{"compound": "AlN(0001) with 3/4 ML NH2 and 1/4 ML NH3 on the top-layer Al atoms", "system": "acetic acid adsorbed, 1.00 nm² cell, gas at 10 Pa", "method": "transition-state theory on optB88-vdW//r²SCAN+rVV10", "remark": "not checked against measurements; the polar slab has an unscreened field", "log10 of the equilibrium fractional coverage by the intact molecule, ignoring reactions (250 °C)": -6.9}
{"compound": "a rearranged form of amorphous SiO2 with free OH, after adsorbing 4.1 HCl per nm²", "system": "1.45 nm² cell", "method": "rev-vdW-DF2//r²SCAN+rVV10", "remark": "a rebuilt layer, which a real surface needn't reach; one patch of a glass that a learned potential made", "shift of the vacuum level from the unmodified surface (against the potential deep in the slab) [eV]": 0.21}
{"compound": "Si0.5Ge0.5(100)-(2×1) with one F per dimer atom", "system": "etch step (*Ge)(*GeF)(*Si)SiF + HF(g) → (*Ge)(*Si)SiF2 + *GeHF (HF breaking the Si-Ge dimer bond), at a site where one Si atom starts bonded to F at 1.59, Si at 2.36, Ge at 2.39, Ge at 2.47 Å, 1.22 nm² cell", "method": "ωB97M-V//r²SCAN+rVV10", "remark": "not checked against measurements; one random arrangement of the alloy", "adsorption energy before reaction (negative if bound) [eV]": -0.47, "reaction energy (from the separated reactants to the product) [eV]": -1.86}
{"compound": "InGaZnO4 in the amorphous state", "system": "O atom (bonded to 4 In; 3.88 Å from the defect) at interstitial H (charge -1; as a hydroxyl; nearest metals Ga at 2.5 Å, In at 2.6 Å, Zn at 2.8 Å, Zn at 2.9 Å and In at 3.1 Å)", "method": "r²SCAN", "remark": "such values missed their lab check; a learned potential made the glass; it may ionize in a larger cell; metals trap two of the electrons, and in HSE06 such forms are almost never as stable as charge +1", "quadrupole coupling C_Q of ¹⁷O [MHz]": 2.41, "field-gradient asymmetry η": 0.71}